Compound	Space group	Method	Volume [Å³/atom]
Mg₂Sc intermetallic	No. 194	GGA-PBEsol	23